DFT results

Crystal & Symmetry & Functional & Remark & top zone-centre optical mode [cm^-1] \\
\hline
Ti2Mo2N3 & C2/m & DFT-PBEsol & without LO-TO splitting & 675 \\